| Crystal | Functional | Shortest bond from adsorbate O to surface Rh [Å] | Shortest bond from adsorbate C to surface Rh [Å] | O-C bond length within the adsorbate [Å] | C-F bond length within the adsorbate [Å] |
|---|---|---|---|---|---|
| CF2O adsorbed on the Rh(111) surface | rev-vdW-DF2 | 2.17 | 2.04 | 1.36 | 1.38 |